Simulation summary

compound; symmetry; system; method; theoretical E_gap [eV]
MgCd3Te4; P3m1; +1% uniaxial strain along [1-100]; TASK; 2.25
ordered AgCdI₁.₅Cl₁.₅; Cm, #8; -; hybrid DFT (HSE06); 2.17
ordered SnSe₀.₇₅Te₀.₂₅; R3̄m, #166; (0001) in-plane biaxial strain of +1.5%; DFT (r2SCAN); 0.00
CoW; Pm-3m; on the lattice of CoFe; DFT (PBEsol); 0.00